Simulation summary

Compound, Space group, System, Functional, ¹⁷O hyperfine coupling (Axx + Ayy + Azz)/3 [MHz], Uniaxial hyperfine constant b of the oxygen-17 nucleus (A∥ = a + 2b) [MHz], ¹⁷O quadrupolar coupling constant CQ [MHz], η, Spin density integrated over the atom's Voronoi cell [electrons], Atomic p spin population ρp (PAW sphere) [electrons]
alpha-quartz SiO2, P3221, "Ge on Si's site next to N on O's site, charge 0, spin 1/2, about C1 symmetry, nucleus: O with 2 Si at 1.61 Å, 3.13 Å from the atom with the most spin", HSE06, -1.17, -0.71, -5.51, 0.17, 0.003, 0.002